Computed values

With optB88-vdW//rev-vdW-DF2, we obtain for Al(CH3)2Cl(a) → Al(CH3)2(a) + Cl(a) on the Cu(111) facet (remark: this method puts whole depositions too far uphill) a reaction energy relative to isolated adsorbed species, without coadsorbate interactions of 0.29 eV.
Calculations on the reaction Al(CH3)* → Al* + CH3* on Al-terminated γ-TiAl(110) with optB88-vdW//rev-vdW-DF2 (remark: this method puts whole depositions too far uphill) yield a reaction energy relative to isolated adsorbed species, without coadsorbate interactions of 1.08 eV.
With optB88-vdW//rev-vdW-DF2, we obtain for the decomposition of adsorbed SiH3OC(CH3)(CHC(CH3)(O)) to adsorbed acetylacetonate and adsorbed SiH3 on the silicon-terminated (011) surface of IrSi (indexed with b < a < c) (acac: acetylacetonate) (remark: not checked against measurements; a lower, chelated state may have been missed) a reaction energy relative to isolated adsorbed species, without coadsorbate interactions of -1.07 eV.
With optB88-vdW//rev-vdW-DF2, we obtain for the loss of the N(CH3)2 ligand from Al(N(CH3)2)(C2H5)2* to form Al(C2H5)2* and N(CH3)2* on the Al-terminated (110) surface of Al3Ti (remark: this method puts whole depositions too far uphill) a reaction energy relative to isolated adsorbed species, without coadsorbate interactions of 0.09 eV.
Calculations on the reaction Al(CH3)2Cl* → Al(CH3)2* + Cl* on Al-terminated θ-CuAl2(001) precovered with 21.9 Cu per nm² (1.46 nm² cell) with rev-vdW-DF2 (remark: this method puts whole depositions too far uphill; the surface itself rearranges; the layer rearranges into a lower form than its reference; an adsorbed state may be short-lived; it may split as it lands; the layer has a lower arrangement that the search missed; the layer is metastable) yield a reaction energy relative to isolated adsorbed species, without coadsorbate interactions of -0.09 eV.
With optB88-vdW//rev-vdW-DF2, we obtain for the reaction MoI4* + SiCl3* → MoI3* + SiCl3I* on the Si-terminated Mo3Si(110) surface (remark: this method puts whole depositions too far uphill; an adsorbed state has a lower form, perhaps behind a barrier) a reaction energy relative to isolated adsorbed species, without coadsorbate interactions of 0.61 eV.
Calculations on the reaction SiH2* → Si* + H2(g) (elimination from an adsorbed fragment; the group's H leaves with one of its own H atoms) bridging neighbouring atoms of two dimers in one row (Ge and Ge) on Ge-terminated Si(001)-(2×1), clean apart from the reaction site, with Ge as the top atomic layer (2.36 nm² cell) with HSE06-D3(BJ)//r2SCAN+rVV10 (remark: not checked against measurements; the reference surface relaxed to a lower form) yield a reaction energy including product desorption of 1.10 eV, an E_rxn, adsorbed final state, no desorption of 1.07 eV and a desorption energy of the volatile product of 0.03 eV.
With r2SCAN+rVV10//rev-vdW-DF2, we obtain for the reaction cyclo[C(CH2CH3)(SiH2)CHCHCHCH]* → (EtCp)* + SiH2* on Ni/Si-terminated NiSi(111) (remark: not checked against measurements) a reaction energy relative to isolated adsorbed species, without coadsorbate interactions of -0.86 eV.